crystal & space group & case & experimental value & method & remark & result \\
\hline
Pb$_{8}$S$_{3}$SeTe$_{4}$ & R$\bar{3}$m & neutral Se$_\text{Pb}$ center (next to 3 S and 3 Te), supercell size: 32 atoms & - & DFT (r2SCAN) & - & mean outward shift of the defect site's first shell of neighbours 0.115 Å; largest shift of a host atom 0.289 Å \\
chalcopyrite AgInTe$_{2}$ & - & P$_\text{Ag}$ center, dopant: P, 12.5% & undoped AgInTe2 (chalcopyrite, I-42d): band gap 0.95 eV & hybrid DFT (HSE06) & doubtful & calculated widest gap near the Fermi level 0.477 eV \\
AgCu$_{2}$ & Cm & neutral Cu$_\text{Ag}$ center (site 1 of 3), copper-rich, 36 atoms/cell & - & DFT-PBEsol & - & formation energy 0.3 eV \\
CoPt5 & Cmmm & (010) surface, 17.4 Å film & - & r2SCAN+rVV10 & doubtful: it includes the strain energy of another functional's geometry & surface energy 2.3 J/m² \\
YNiGe2 & Cmcm & - & - & MACE-MPA-0 (machine-learned potential) & - & volume 18 Å³ per atom \\
InGa$_{2}$As$_{2}$Sb & Imm2 & (100) slab, film thickness 8.4 Å & - & PBEsol+D3 & - & electron affinity 3.7 eV \\
SrMg2As2 & P-3m1 & (10-11) surface, 10.1 Å film & - & hybrid DFT (HSE06) & - & mean distance to the nearest neighbour 2.741 Å; distance between the film's outermost nuclei 8.139 Å; shortest distance between two atoms 2.588 Å \\
Pd2Au2Bi & P4/mbm & - & - & DFT-PBEsol & - & density of states within about 0.2 eV of the Fermi level 0.485 states/eV per atom; elastic constant C11 147.3 GPa; elastic constant C12 151.3 GPa; elastic constant C13 132.7 GPa; elastic constant C33 137.3 GPa; elastic constant C44 65.40 GPa \\
Rh$_{5}$PdSe$_{8}$ & F222 & I$_\text{Se}$ center (next to 1 Pd and 3 Rh), 1 of 16 replaced & - & DFT-PBEsol & - & substitution energy 0.5 eV \\
Cu2ZnGeTe4 & I-4 & Ga substituting for Cu (site 1 of 2), 1 in 10 & - & DFT-PBEsol & - & substitution energy 0.4 eV \\
BaGa4Al3 & P4/mmm & Zn substituting for Al (8-fold site), 4.17% Zn & - & DFT-PBEsol & - & density of states within about 0.4 eV of the Fermi level 0.289 states/eV per atom \\
ordered Rb0.5K2.5P(11-20) surface & P3m1 & 11.3 Å film & - & hybrid DFT (HSE06) & - & electron affinity 2.0 eV \\
Ba3AuAg3 & C2/m & - & - & DFT (r2SCAN) & - & density of states within about 0.4 eV of the Fermi level 0.596 states/eV per atom \\
Pd & - & Re$_\text{Pd}$ center, 1 of 27 replaced & - & MS-PBEl & doubtful: it includes the strain energy of another functional's geometry & substitution energy -0.1 eV \\
BiMnSe$_{3}$ & P2$_{1}$/m & (100) slab, film thickness 12.0 Å & - & DFT-PBEsol & - & mean distance to the nearest neighbour 2.595 Å; distance between the film's outermost nuclei 10.99 Å; shortest distance between two atoms 2.452 Å \\
HfMoCr$_{4}$ & F$\bar{4}$3m & - & - & hybrid DFT (HSE06) & - & density of states within about 0.4 eV of the Fermi level 0.627 states/eV per atom \\
CaPd$_{4}$P$_{2}$ & P4$_{2}$/mnm & (001) slab, film thickness 5.5 Å & - & HISS & - & work function 4.0 eV \\
Y$_{3}$Ag$_{3}$Ga$_{8}$ & C2/m & - & - & DFT (r2SCAN) & - & lattice constant a 13.61 Å; lattice constant b 9.502 Å; lattice constant c 4.283 Å \\
Sc$_{5}$GaN$_{6}$ & C2/m & (010) slab, film thickness 14.1 Å & - & hybrid DFT (HSE06) & - & electron affinity 2.3 eV \\
HfZrTiNi$_{4}$AsP$_{3}$ & Pm & - & - & SevenNet-0 (machine-learned potential) & - & transverse speed of sound in a polycrystal 2.778 km/s; elastic Debye temperature 379.3 K \\
In$_{3}$GaTeS$_{3}$ & Pm & neutral In$_\text{Ga}$ center, supercell size: 32 atoms & - & DFT (r2SCAN) & - & mean outward shift of the defect site's first shell of neighbours 0.159 Å; largest shift of a host atom 0.201 Å \\
Ge4S2SeTe & R3m & (11-20) surface, 3.9 Å film & - & DFT-PBEsol & - & calculated band gap 1.0 eV \\
HfTaNiSi$_{2}$ & C2/m & (010) slab, film thickness 7.6 Å & - & SOGGA & - & calculated band gap 0.0 eV \\
CaTi2O4-type MgAl$_{2}$O$_{4}$ & - & Sn$_\text{Mg}$ center, 1 of 6 replaced & - & hybrid DFT (HSE06) & - & calculated widest gap near the Fermi level 3.579 eV; calculated gap between filled and empty levels 3.579 eV \\
Cd2OSe & Cmc21 & (110) surface, 10.8 Å film & - & hybrid DFT (HSE06) & doubtful: the cells may differ in a second way, such as a distortion that only some of them made, so their differences needn't come from the stated change & calculated smallest direct gap 1.592 eV \\
Ba$_{2}$CdSb$_{2}$ & Cmc2$_{1}$ & - & - & DFT-PBEsol & - & volume 37 Å³ per atom \\
Cs2CeI6 (cesium cerium iodide) & Fm-3m, #225 & (111)-oriented surface, 20.3 Å film & - & DFT (r2SCAN) & - & calculated band gap 1.0 eV \\
CoBiAsO$_{5}$ & P$\bar{1}$ & neutral Co$_\text{As}$ center, supercell size: 32 atoms & - & hybrid DFT (HSE06) & doubtful: the run may have ended in a false, metastable or unconverged electronic or spin state & calculated widest gap near the Fermi level 0.887 eV; calculated gap between filled and empty levels 0.887 eV; net spin moment of the cell 16 μB; largest spin moment on one atom 3.134 μB \\
Sn$_{3}$Ge$_{3}$Si & Cm & N$_\text{Ge}$ center (site 3 of 6), dopant: N, 16.7% & - & mBEEF & - & density of states within about 0.4 eV of the Fermi level 0.168 states/eV per atom \\
Ba$_{2}$CoB$_{2}$O$_{6}$ & C2/m & (100) slab, film thickness 8.3 Å & - & hybrid DFT (HSE06) & not the ground state & ionization energy 4.6 eV \\
CuPtF$_{6}$ & R$\bar{3}$ & (10$\bar{1}$0) slab, film thickness 5.8 Å & - & r2SCAN+rVV10 & doubtful: it includes the strain energy of another functional's geometry & surface energy 0.8 J/m² \\
NbW$_{2}$Ta & Immm & - & - & DFT (r2SCAN) & - & elastic Debye temperature 270.5 K \\